Computed values

Q: What does LAK ΔSCF on r2SCAN geometries give for a Ga atom (with a share of the trapped electrons; neighbours O at 1.90, 1.92 and 1.96 Å; nearest metal In at 2.70 Å; 2.69 Å from the defect) at interstitial H (charge -1; as a hydroxyl; nearest metals Zn at 2.4 Å, Zn at 2.4 Å, Ga at 2.7 Å, In at 3.0 Å and Zn at 3.4 Å) in reduced-density amorphous InGaZnO4 (ρ = 5.24 g cm⁻³) (remark: not checked against measurements; a learned potential made the glass; metals trap two of the electrons, and in HSE06 such forms are almost never as stable as charge +1; includes a lasting rearrangement of the glass; without the cell's charged background, about 0.2 eV higher per unit of positive charge)?
A: The Ga 2p core-level binding energy shift relative to the Ga average in the defect-free film is -0.43 eV.